First-principles data

Compound, Symmetry, Case, Functional, Remark, Result
LaF3 (0001), -, "reaction La(HCOO)3* → La vacancy + La(HCOO)3(g) at a top La atom (originally bonded to 9 F), cell area 1.33 nm²", ωB97M-V//r²SCAN+rVV10, not checked against measurements, energy to desorb the etch product 6.59 eV
Cl on O's site in amorphous In-Zn oxide (In:Zn = 1:3), -, "at an O site originally bonded to Zn at 1.92 Å, Zn at 2.15 Å, In at 2.17 Å, In at 2.43 Å, Fermi level at the conduction band minimum, against ½Cl2 and ½O2", DD-PBE0, a learned potential made the glass; not checked against measurements; one site in one model, defect formation energy E^f[X^q] for q = +1 1.85 eV
amorphous In2O3 (a-In2O3), -, "O atom (bonded to 4 In at 2.13 to 2.41 Å), pristine, quenched model 4", HSE06 on r²SCAN geometries, such values missed their lab check; a learned potential made the glass, C_Q(¹⁷O) -1.21 MHz
surface reaction AlH(CH3)2Cl(ads) + ScCl2(ads) → Al(CH3)2Cl(ads) + ScHCl2(ads) on Al/Sc-terminated Al3Sc(111), -, -, harmonic transition-state theory on rev-vdW-DF2, "this method missed its lab check on barriers; the barrier may be too low, as DFT didn't follow the whole path", "300 °C reverse rate constant per site at unit coverages, log10(k/s⁻¹) 11.9"
star-C4 adsorbed on Al-terminated Al3Ti(110), -, star-C4: three bare carbon atoms around a fourth, rev-vdW-DF2, -, closest C(ads)–Al(surf) contact 1.92 Å; closest C(ads)–Ti(surf) contact 2.11 Å; max. C-C bond length (adsorbate) 1.46 Å
isolated neutral Re–Pt diatomic system, -, "pair energy minus the sum of the isolated-atom energies, lowest state found", scalar-relativistic ωB97M-V, "not checked against measurements; lacks spin-orbit coupling, which matters here", pair interaction energy at an interatomic distance of 1.8 Å 3.724 eV; pair interaction energy at an interatomic distance of 2 Å -0.886 eV; pair interaction energy at an interatomic distance of 2.2 Å -2.305 eV
C6H6/Mo(110), -, A = 1.75 nm², rev-vdW-DF2, not checked against measurements, "mean energy of adsorption per adsorbed species at 0.6 nm⁻² (more negative = stronger binding, zero = unbound) -2.59 eV; mean energy of adsorption per adsorbed species at 1.1 nm⁻² (more negative = stronger binding, zero = unbound) -2.55 eV; mean energy of adsorption per adsorbed species at 1.7 nm⁻² (more negative = stronger binding, zero = unbound) -2.50 eV; mean energy of adsorption per adsorbed species at 2.3 nm⁻² (more negative = stronger binding, zero = unbound) -2.44 eV; mean energy of adsorption per adsorbed species at 2.9 nm⁻² (more negative = stronger binding, zero = unbound) -1.90 eV"
"polar orthorhombic Hf0.5Zr0.5O2 whose cation sites are 12.5% Y and 6.25% Ti, with 3.12% of the O sites vacant to compensate", -, "zero stress, one Hf13Zr13Y4Ti2O62 special quasirandom structure (SQS)", r²SCAN+rVV10, not checked against measurements, a 5.211 Å; cell length b 5.088 Å; c 5.096 Å
CH3OH adsorbed on the Ru (0001) facet, -, -, optB88-vdW//rev-vdW-DF2, the same calculation in rev-vdW-DF2 missed its lab check, "adsorption energy E_ads (negative = bound) -0.78 eV; ΔEf (vs. CH4(g), H2O(g), H2(g)) 0.37 eV"
diamond cubic Si, "Fd-3m, no. 227", "V_Si-F_i associate, spin magnetic moments of 1 and 2 μB in charge states 0 and -1, respectively", HSE06, the spin is unsure; such values missed their lab check, "structural relaxation energy of the q = 0 state from the atomic positions of the q = -1 state 0.17 eV; electron–phonon coupling strength (Huang–Rhys factor) in charge state 0, from the geometry of charge state -1 14; effective phonon energy ħΩ in charge state 0, along the 0/-1 configuration coordinate 13 meV; structural relaxation energy of the q = -1 state from the atomic positions of the q = 0 state 0.22 eV; electron–phonon coupling strength (Huang–Rhys factor) in charge state -1, from the geometry of charge state 0 18; effective phonon energy ħΩ in charge state -1, along the 0/-1 configuration coordinate 12 meV"
InMe3 adsorbed on α-cristobalite SiO2(101) with 2.4 OSiMe3 and 2.4 OH per nm², -, "coverage 0.61 per nm², intact", r²SCAN+rVV10, "not checked against measurements; distant slab atoms move, so it may depend on the cell's size; one of several forms of this termination", adsorption energy (negative if bound) -0.72 eV
2H-WSe2, P63/mmc, "O on Se's site next to a vacancy of W, 2H polytype, at the measured lattice, charge 0, Cs symmetry, local vibrational mode: the 2nd highest of 4, an asymmetric W-O-W stretch", r2SCAN, the ground state's spin is unsure, Δω_harm (¹⁶O → ¹⁸O at the defect O) -24.4 cm^-1